Computed values

When NO on O-capped TiN(111), one full O layer on the next layer's N sites (not dissociated, surface concentration 1.08E14 cm-2) is calculated with r2SCAN+rVV10 (remark: not checked against measurements; an idealized termination; a bond of the surface opens), the adsorption energy, defined as E(adsorbate/surface) − E(surface) − E(free adsorbate) is -1.04 eV.
We ran HSE06-D3//r2SCAN+rVV10 on amorphous HfO2 bearing 6.7 OH per nm², with adsorbed RuO4 (not dissociated, surface concentration 0.84E14 cm-2) (remark: not checked against measurements; the gap nearly closes, so it's sensitive to the cell and method; one small patch, and a learned potential made the glass) and found that its adsorption energy, defined as E(adsorbate/surface) − E(surface) − E(free adsorbate) is -0.76 eV.
When Ge(100)-(2×1) with one SH and one H on each dimer (SH all on the same side of the row) and adsorbed SiH4 (not dissociated, surface concentration 0.78E14 cm-2) is calculated with ωB97M-V//r2SCAN+rVV10 (remark: not checked against measurements), the adsorption energy, defined as E(adsorbate/surface) − E(surface) − E(free adsorbate) is -0.25 eV.
When ethylenediamine adsorbed on bare Cu(111) (coverage 1.14 per nm², intact) is calculated with vdW-DF2 (remark: the same calculation in r2SCAN+rVV10 missed its lab check), the adsorption energy, defined as E(adsorbate/surface) − E(surface) − E(free adsorbate) is -0.80 eV.
When SiMe2Cl2 adsorbed on hydroxylated α-Al2O3(0001), with 15.3 bridging OH per nm² (coverage 0.73 per nm², intact) is calculated with RPBE-D3//r2SCAN+rVV10 (remark: not checked against measurements), the adsorption energy, defined as E(adsorbate/surface) − E(surface) − E(free adsorbate) is -0.60 eV.
We ran ωB97M-V//r2SCAN+rVV10 on dicobalt hexacarbonyl tert-butylacetylene adsorbed on a free monolayer of MoS2, with one top S in 16 missing (not dissociated, surface concentration 0.72E14 cm-2) (remark: not checked against measurements) and found that its adsorption energy, defined as E(adsorbate/surface) − E(surface) − E(free adsorbate) is -1.12 eV.
We ran RPBE-D3//r2SCAN+rVV10 on Sn(NMe2)4 adsorbed on amorphous InGaZnO4 with 6.9 OH per nm² (not dissociated, surface concentration 0.86E14 cm-2) (remark: not checked against measurements; one small patch, and a learned potential made the glass; the surface is metastable, as it has a lower form; at best metastable, as a reacted form is lower in r2SCAN+rVV10) and found that its adsorption energy, defined as E(adsorbate/surface) − E(surface) − E(free adsorbate) is -1.98 eV.
We ran optB88-vdW//rev-vdW-DF2 on AlH3(ads) on NiAl(110) with Al/Ni termination (remark: the same calculation in rev-vdW-DF2 missed its lab check) and found that its energy of adsorption (negative = exothermic) is -2.01 eV and its E_f relative to Al(s) and H2(g) is -0.81 eV.
We ran RPBE-D3//r2SCAN+rVV10 on CF2/α-cristobalite SiO2(101), single-silanol density 4.9 nm⁻² (not dissociated, surface concentration 0.61E14 cm-2) (remark: the same calculation in r2SCAN+rVV10 missed its lab check; at best metastable, as a reacted form is lower in r2SCAN+rVV10) and found that its adsorption energy, defined as E(adsorbate/surface) − E(surface) − E(free adsorbate) is -0.27 eV.
When Ni(EtCp)2 adsorbed on Ni(111) is calculated with rev-vdW-DF2 (remark: this method missed its lab check), the energy of adsorption (negative = exothermic) is -2.01 eV and the formation energy relative to Ni(s), CH4(g) and H2(g) is 13.11 eV.
We ran CCSD(T)-corrected RPA+rSE//r2SCAN+rVV10 on AlCl3 adsorbed on diamond(100)-(2×1), with one H on each dimer atom (coverage 0.99 per nm², intact) (remark: not checked against measurements; counts from the monomer, though the vapour can be largely dimers) and found that its adsorption energy, defined as E(adsorbate/surface) − E(surface) − E(free adsorbate) is -0.38 eV.
When N2 adsorbed on Ru(0001) precovered with 11.8 O per nm² (1.02 nm² cell) is calculated with optB88-vdW//rev-vdW-DF2 (remark: the same calculation in rev-vdW-DF2 missed its lab check on clean surfaces), the energy of adsorption (negative = exothermic) is -0.28 eV and the ΔE_ads relative to the clean surface (positive = weaker adsorption) is 0.45 eV.
When WF6 on β-Si3N4(0001) with surface coverages of 6.0 OH/nm² and 6.0 NH/nm² (not dissociated, surface concentration 0.67E14 cm-2) is calculated with rev-vdW-DF2//r2SCAN+rVV10 (remark: not checked against measurements; the surface is metastable, as it has a lower form; a bond of the surface opens), the adsorption energy, defined as E(adsorbate/surface) − E(surface) − E(free adsorbate) is -0.37 eV.
We ran HSE06-D3//r2SCAN+rVV10 on NH adsorbed on hydroxylated monoclinic ZrO2(-111), with 4.5 bridging OH per nm² (coverage 0.75 per nm², intact) (remark: not checked against measurements) and found that its adsorption energy, defined as E(adsorbate/surface) − E(surface) − E(free adsorbate) is -2.18 eV.
When N2 adsorbed on bare bixbyite Y2O3(111) (coverage 0.52 per nm², intact) is calculated with r2SCAN+rVV10, the adsorption energy, defined as E(adsorbate/surface) − E(surface) − E(free adsorbate) is -0.30 eV.
When EtNH2 adsorbed on Si(100)-(2×1), with one OH and one H on each dimer, and every OH on the same side of the row (coverage 0.85 per nm², intact) is calculated with rev-vdW-DF2//r2SCAN+rVV10 (remark: not checked against measurements), the adsorption energy, defined as E(adsorbate/surface) − E(surface) − E(free adsorbate) is -0.83 eV.
When BH2OC(CH3)(CHC(CH3)(O)) adsorbed on the Mo (111) facet is calculated with rev-vdW-DF2 (remark: this method missed its lab check), the energy of adsorption (negative = exothermic) is -3.00 eV and the E_f (vs. BH3(g), H2O(g), CH4(g), H2(g)) is 0.55 eV.
When HF on the Si-terminated C49-TiSi2(021) surface (a < c < b) is calculated with rev-vdW-DF2 (remark: this method missed its lab check), the energy of adsorption (negative = exothermic) is -0.25 eV.
We ran HSE06-D3//r2SCAN+rVV10 on C2H2 adsorbed on hydroxylated anatase TiO2(001), with 4.7 terminal OH per nm² (coverage 0.78 per nm², intact) (remark: not checked against measurements; the real surface's reconstruction is left out) and found that its adsorption energy, defined as E(adsorbate/surface) − E(surface) − E(free adsorbate) is -0.38 eV.
We ran ωB97M-V//r2SCAN+rVV10 on SiH3(NMe2) adsorbed on fluorinated wurtzite ZnO(10-10), with 11.9 F per nm² (not dissociated, surface concentration 0.75E14 cm-2) (remark: not checked against measurements; the surface is metastable, as it has a lower form; at best metastable, as a reacted form is lower in r2SCAN+rVV10; a bond of the surface opens) and found that its adsorption energy, defined as E(adsorbate/surface) − E(surface) − E(free adsorbate) is -1.36 eV.
We ran RPBE on N2H4 adsorbed on bare RuAl(110) (coverage 1.00 per nm², intact) (remark: the same calculation in r2SCAN+rVV10 missed its lab check) and found that its adsorption energy, defined as E(adsorbate/surface) − E(surface) − E(free adsorbate) is -0.71 eV.
We ran ωB97M-V//r2SCAN+rVV10 on AlMe2Cl adsorbed on hydroxylated bixbyite In2O3(111), with 3.4 bridging OH per nm² (not dissociated, surface concentration 0.56E14 cm-2) (remark: not checked against measurements; counts from the monomer, though the vapour can be largely dimers; at best metastable, as a reacted form is lower in r2SCAN+rVV10) and found that its adsorption energy, defined as E(adsorbate/surface) − E(surface) − E(free adsorbate) is -2.76 eV.
When HfCp2Cl2 adsorbed on bare β-Mo2N(001) (not dissociated, surface concentration 0.69E14 cm-2) is calculated with r2SCAN+rVV10 (remark: this method missed its lab check; the surface is metastable, as it has a lower form; at best metastable, as a reacted form is lower in r2SCAN+rVV10), the adsorption energy, defined as E(adsorbate/surface) − E(surface) − E(free adsorbate) is -2.12 eV.
When F2 on 4H-SiC(0001) terminated by one H atom per surface Si atom (not dissociated, surface concentration 1.02E14 cm-2) is calculated with r2SCAN+rVV10 (remark: not checked against measurements; at best metastable, as a reacted form is lower in r2SCAN+rVV10), the adsorption energy, defined as E(adsorbate/surface) − E(surface) − E(free adsorbate) is -0.09 eV.
We ran ωB97M-V//r2SCAN+rVV10 on TiCl4/F-covered GaN(0001), 3 F per 4 top Ga (not dissociated, surface concentration 0.95E14 cm-2) (remark: not checked against measurements; partly dissociated, with a bond stretched by over 18%; the slab has an unscreened polarization field; a bond of the surface opens) and found that its adsorption energy, defined as E(adsorbate/surface) − E(surface) − E(free adsorbate) is -2.37 eV.
When SiClF3 adsorbed on Si-terminated ZrSi2(021) (axes c < a < b) is calculated with rev-vdW-DF2 (remark: this method missed its lab check), the energy of adsorption (negative = exothermic) is -0.25 eV and the E_f (vs. HF(g), SiH4(g), HCl(g), H2(g)) is -4.88 eV.
We ran rev-vdW-DF2//r2SCAN+rVV10 on clean Si0.5Ge0.5(100)-p(2×2) with buckled dimers and adsorbed N2O (not dissociated, surface concentration 0.82E14 cm-2) (remark: the same calculation in r2SCAN+rVV10 missed its lab check; one random arrangement of the alloy; at best metastable, as a reacted form is lower in r2SCAN+rVV10) and found that its adsorption energy, defined as E(adsorbate/surface) − E(surface) − E(free adsorbate) is -0.23 eV.
We ran rev-vdW-DF2 on SiCl2* on Si-terminated t-MoSi2(112) (remark: this method missed its lab check) and found that its energy of adsorption (negative = exothermic) is -2.14 eV and its formation energy referenced to gas-phase HCl, SiH4 and H2 is -2.34 eV.
We ran r2SCAN+rVV10 in VASP on the WF6/CoSi2(111) adsorption system, bare substrate with Si-Co-Si trilayer termination (not dissociated, surface concentration 0.91E14 cm-2) (remark: not checked against measurements; at best metastable, as a reacted form is lower in r2SCAN+rVV10) and found that its adsorption energy, defined as E(adsorbate/surface) − E(surface) − E(free adsorbate) is -0.30 eV.
We ran RPBE//rev-vdW-DF2 on SiFI3 adsorbed on Si-terminated TaSi2(10-12) (remark: the same calculation in rev-vdW-DF2 missed its lab check) and found that its energy of adsorption (negative = exothermic) is 0.31 eV and its E_f (vs. HF(g), SiH4(g), HI(g), H2(g)) is -2.50 eV.
When H* on clean In0.5Ga0.5As(110) (coverage of 0.69 × 10¹⁴ cm⁻²) is calculated with ωB97M-V//r2SCAN+rVV10 (remark: the same calculation in r2SCAN+rVV10 missed its lab check; the alloy is an ordered stand-in), the adsorption energy, defined as E(adsorbate/surface) − E(surface) − E(free adsorbate) is -1.79 eV and the adsorption energy per half H2 molecule consumed, free H2 as reference is 0.56 eV.
We ran HSE06-D3//r2SCAN+rVV10 on the AlCl3 + bare rutile SnO2(110) system (not dissociated, surface concentration 0.78E14 cm-2) (remark: not checked against measurements; partly dissociated, with a bond stretched by over 18%; depends on the slab's thickness; counts from the monomer, though the vapour can be largely dimers) and found that its adsorption energy, defined as E(adsorbate/surface) − E(surface) − E(free adsorbate) is -3.59 eV.